Computed values

## NiPt2Co3Pd2 (space group I-4m2), under biaxial strain of +1.5% in the (100) plane, other dimensions fixed
DFT-PBEsol results
magnetic moment: 0.99 μ_B/atom

## Nb6AlAu (space group Pm-3)
mBEEF results
average DOS within approximately ±0.2 eV of the Fermi level: 1.565 states/eV per atom

## SnCd5Se4Te2 (space group Pmm2)
DFT (LDA) results
average DOS within approximately ±0.4 eV of the Fermi level: 0.323 states/eV per atom

## Al6P4SbAs (space group C222)
DFT-PBEsol results
longitudinal sound speed in the polycrystalline material: 6.605 km/s
speed of sound (shear waves, polycrystal): 3.676 km/s
Debye temperature from elastic constants: 434.2 K

## trirutile-type magnesium ditantalate, (001) plane strained biaxially by -3%
DFT-HSE06 results
electron effective mass m*: 1.30 m₀

## palladium monoselenide (space group P63/mmc)
vdW-DF2 results
remark: doubtful
average band velocity magnitude at EF: 3.994 10⁵ m/s

## Bi2SnHf6 (space group P-62m), +1.5% strain applied along the [0001] axis
DFT-PBEsol results
volume per atom: 22.4 Å^3/atom

## Re2Sc2BC2 (space group P1)
rVV10 results
remark: doubtful: it includes the strain energy of another functional's geometry
E_f: -0.36 eV per atom